According to HSE, a slab model of the (100) surface of MgSnN₂ (t_film ≈ 9 Å, surface ∥ parent {10-10}_hex, Si replacing the outermost Sn) has an ionization potential of 5.55 eV.
According to PBE0, Zn₃CdSi₄As₈ [C2, no. 5] has a calculated band gap of 2.37 eV.
At the r2SCAN+SOC level, the TiNb₅(100) surface [Cmmm, no. 65] (thickness t = 9.2 Å) (remark: doubtful: it includes the strain energy of another functional's geometry) shows a surface energy of 2.15 J/m².
According to HSE, a neutral Sn interstitial in Ag2CdSnS2Se2 [C2] (32-atom cell, from the pure elements) (remark: doubtful: it includes the strain energy of another functional's geometry) has a defect formation energy of 1.73 eV.
According to OFR2, Ag₄HgGe₂S₇ [Cc, no. 9] (remark: doubtful: it includes the strain energy of another functional's geometry) has an energy of formation of -0.28 eV per atom.
At the vdW-DF-cx level, neutral Vac_Ba (site 1 of 2) in Ba₃Y₂MoO₉ [P-3m1, no. 164] (simulation box of 30 atoms) shows a net spin moment of the cell of 2 μB and a largest spin moment on one atom of 0.339 μB.
At the GGA-PBEsol level, the LaZrSi(100) surface [P4/nmm, no. 129] (thickness t = 8.5 Å) shows a density of states within about 0.2 eV of the Fermi level of 0.983 states/eV per atom.
At the GGA-PBEsol level, neutral Hf_Ti in Hf₂Ti₃Rh [R-3m, no. 166] (24-site supercell, all Δμ = 0 relative to the elemental phases) shows a defect formation energy of 0.34 eV.
At the HSE level, neutral Vac_Hg in CdHgSeTe [R3m, no. 160] (simulation box of 28 atoms) shows a calculated widest gap near the Fermi level of 0.712 eV and a calculated gap between filled and empty levels of 0.000 eV.
According to PET-OMat-S (machine-learned potential), FeRh₅Ga₄ [P4/mmm, no. 123] has a lowest optical phonon at the zone centre (negative if imaginary) of 55.74 cm⁻¹.
At the r2SCAN+D3(BJ)+SOC level, neutral Taᵢ in Y₂TaNbSi₂ [P-4m2, no. 115] (simulation box of 24 atoms) shows a density of states within about 0.4 eV of the Fermi level of 0.600 states/eV per atom.
At the GGA-PBEsol level, the (110) surface of Fe6Co [I4/mmm] (4.0 Å film) shows a work function of 4.91 eV.